First-principles data

Q: What does r2SCAN meta-GGA give for Mg₃LiSc₈ [Cm]?
A: The density ρ is 2.572 g cm⁻³, the mean nearest-neighbour (NN) spacing is 3.119 angstrom, the lattice parameter a is 6.820 angstrom, the lattice parameter b is 10.28 angstrom, the cell length c is 8.270 angstrom and the lattice angle β of the conventional cell is 101.9 deg.

Q: What does r2SCAN meta-GGA give for famatinite Cu₃SbS₄ [I4̄2m] (under uniaxial strain of +2% in the [100] direction)?
A: The cell length c is 10.66 angstrom, the density ρ is 4.702 g cm⁻³, the mean nearest-neighbour (NN) spacing is 2.310 angstrom, the shortest Cu–neighbor distance in the first coordination shell is 2.289 angstrom, the longest Cu–X distance (X = first-shell neighbor) is 2.301 angstrom and the mean transverse normal strain is -0.774 %.
Measurements on unstrained Cu3SbS4 (famatinite, I-42m) find a = 5.38, c = 10.76 Å and a density of 4.687 g/cm³ (299 K, X-ray density).